Calculated properties

With r2SCAN meta-GGA, we obtain for Ga₂GeTe [#122] (+3% equibiaxial strain in (001), other strain components zero) an E_strain of 16.84 meV per atom and a mean biaxial stress (tension positive) of 3.162 GPa.
With GGA-PBEsol, we obtain for CdSiPBi [I212121] (+2.4% uniaxial strain along [010]) an E_strain of 2.239 meV per atom and a σ_uniaxial (tensile > 0) of 1.164 GPa.
Calculations on CaMnSi₂O₆ [#148] (-3% uniaxial strain parallel to [112̄0]) with SevenNet-l3i5 (machine-learned potential) yield an E_strain of 3.995 meV per atom and a σ_uniaxial (tensile > 0) of -3.155 GPa.
With LAK, we obtain for delafossite silver aluminium oxide [#166] (biaxial ε∥ = +1%, (0001) plane) an E_strain of 2.363 meV per atom and a mean biaxial stress (tension positive) of 3.610 GPa.
Calculations on hexagonal cadmium monosulfide (-1% uniaxial strain parallel to [0001]) with GGA-PBEsol yield an E_strain of 0.499 meV per atom and a σ_uniaxial (tensile > 0) of -0.641 GPa.
Calculations on Co2NbSi2 [I4/mmm] (+2.4% biaxial strain in the (100) plane) with SevenNet-l3i5 (machine-learned potential) yield an E_strain of 7.833 meV per atom and a mean biaxial stress (tension positive) of 4.010 GPa.
Calculations on zinc indium selenide [#111] (biaxial ε∥ = +2%, (001) plane) with vdW-DF3-opt1 yield an E_strain of 2.824 meV per atom and a mean biaxial stress (tension positive) of 0.906 GPa.
With r²SCAN+SOC, we obtain for FrKF₂ [#166] (biaxial ε∥ = -3.6%, (0001) plane) an E_strain of 9.263 meV per atom and a mean biaxial stress (tension positive) of -1.823 GPa.
Calculations on chalcopyrite zinc germanium diphosphide (biaxial ε∥ = -0.5%, (110) plane) with r2SCAN meta-GGA yield an E_strain of 0.586 meV per atom and a mean biaxial stress (tension positive) of -0.951 GPa.
With WC, we obtain for cadmium(II) selenide [#136] (+1.2% [110]/[001] shear strain) an E_strain of 0.128 meV per atom and a tangential stress of 0.110 GPa.
Calculations on RbK₃Na₂As₂ [#156] (ε = -3% along [112̄0], all other strain components zero) with vdW-DF-cx yield an E_strain of 3.366 meV per atom and a σ_uniaxial (tensile > 0) of -1.149 GPa.
Calculations on cubic Mn₂FeGa (biaxial ε∥ = -2%, (001) plane) with HSE12 (remark: doubtful) yield an E_strain of 1.726 meV per atom and a mean biaxial stress (tension positive) of -1.005 GPa.
Calculations on W2NiAl3 [R-3m] (-3% uniaxial strain along [0001]) with EAM (force field) (remark: doubtful: it relaxed to a cell whose proportions differ from the given one's by over 8%) yield an E_strain of 7.844 meV per atom and a σ_uniaxial (tensile > 0) of -5.444 GPa.
Calculations on Ni2B [I4/mcm] (+2% biaxial strain in the (001) plane) with PET-MAD-S 1.6 (machine-learned potential) yield an E_strain of 7.914 meV per atom and a mean biaxial stress (tension positive) of 7.386 GPa.
Calculations on GeGa₂O₄ [#40] (biaxial ε∥ = +1%, (010) plane) with GFN1-xTB (tight binding) yield an E_strain of 1.350 meV per atom and a mean biaxial stress (tension positive) of 1.376 GPa.
With Tersoff (force field), we obtain for zinc-blende SiGe (+1.5% uniaxial strain parallel to [110]) an E_strain of 2.169 meV per atom and a σ_uniaxial (tensile > 0) of 2.183 GPa.